DFT results

## rhombohedral Cu2Mn2NiO6 in R3, No. 146
r²SCAN results
largest spin moment on one atom: 2.990 μB

## rhombohedral Lu2MoN6W in R3, No. 146
PBEsol results
volume: 11.9 Å³/atom

## ZrTiIr4Cu2 in P4/mmm, +2% biaxial strain in the (100) plane
MACE-MPA-0 (machine-learned potential) results
energy relative to the unstrained cell: 11.91 meV/atom
mean in-plane stress, positive in tension: 6.192 GPa

## GdCoAl2 in Cmmm
MACE-MPA-0 (machine-learned potential) results
bulk modulus: 87 GPa